Simulation summary

lithium vanadium fluoride Li<sub>2</sub>VF<sub>6</sub> in #62 / r2SCAN+rVV10 / volume 10.6 Å³/atom
SnZr<sub>4</sub>B<sub>2</sub>N<sub>2</sub> in #186 / PBEsol / shear modulus 133 GPa / Young's modulus 325 GPa
gallium aluminum antimonide GaAlSb<sub>2</sub> in #122 / r2SCAN / electronic permittivity by r2SCAN 12.19
GaTeI in #14 / HSE06 / calculated band gap 2.53 eV
LiSi4Te in P-3m1 / HSE06 (remark: without spin-orbit coupling) / calculated band gap 0.10 eV
half-Heusler TiNiGe in F-43m, (100) surface, no spin / r2SCAN+rVV10 / surface energy 2.62 J/m2
K-Ba-Pt compound KBa<sub>2</sub>Pt<sub>8</sub> in #8, NM calculation / r2SCAN / volume 20.2 Å³/atom
(001)-oriented Cs<sub>3</sub>AsS<sub>4</sub> surface in #62 / r2SCAN+rVV10 / surface energy 0.29 J/m2
mercury scandium oxide HgScO<sub>2</sub> in #10, (11-2) slab / r2SCAN / ionization energy 5.74 eV
SrCaLaIn5As6 in P3m1, (11-20) surface / r2SCAN (remark: on (11−20), N next to Ca and La, H to As and Ca) / barrier to splitting adsorbed NH3 in r2SCAN 0.81 eV / transition-state energy for splitting NH3 in r2SCAN -0.28 eV
(001)-oriented Zn<sub>2</sub>K<sub>4</sub>OS<sub>3</sub> surface in #8 / r2SCAN / surface energy 0.24 J/m2
Ga(SO4)F in C2/c / r2SCAN+rVV10 / net magnetic moment 0.00 μB/atom
La-Co-Ga compound La<sub>3</sub>CoGa<sub>2</sub> in #123 / r2SCAN / density 6.62 g/cm³ / energy above competing phases 98 meV/atom / cohesive energy 4.09 eV/atom / states at Fermi level 0.53 per eV per atom
La8Bi7IO32 in P1 / r2SCAN / density 7.46 g/cm³ / energy above competing phases 48 meV/atom / cohesive energy 5.01 eV/atom
Mo<sub>2</sub>B<sub>9</sub>P<sub>13</sub> in #160 / r2SCAN / net magnetic moment 0.00 μB/atom
Ni-Be compound NiBe in #63 / r2SCAN / formation energy -0.34 eV/atom